Simulation summary

- SnGe₃Si₁₀ in R3m, In_{Si} center (site 7 of 10), site fraction 1/30: r2SCAN+SOC (remark: doubtful: it includes the strain energy of another functional's geometry) substitution energy 0.9 eV
- Ga₇BAs₄Sb₄ in Amm2, S_{As} center (site 1 of 3), site fraction 1/8: SevenNet-0 (machine-learned potential) substitution energy -0.3 eV
- TaCrGaC in P-6m2, Zr substituting for Ta, 1 in 8: r2SCAN substitution energy -0.3 eV
- ordered Mg₀.₂₅Hg₀.₂₅Zn₀.₅Se in I4̄2m, I_{Se} center, site fraction 1/16: N12 (remark: doubtful: it includes the strain energy of another functional's geometry) substitution energy 1.3 eV